{"formula": "Lu-doped monoclinic Hf0.5Zr0.5O2 (P21/c) with Lu on 6.25% of cation sites and charge-compensating vacancies on 1.56% of O sites", "case": "-2% biaxial strain relative to the polar phase's (001) plane, lowest-energy orientation for this phase, one Hf15Zr15Lu2O63 SQS cell", "xc": "r²SCAN+rVV10", "average QTAIM atomic charge of Lu [e]": 2.19, "average QTAIM atomic charge of Hf [e]": 2.71, "average QTAIM atomic charge of Zr [e]": 2.67, "average QTAIM atomic charge of O [e]": -1.35}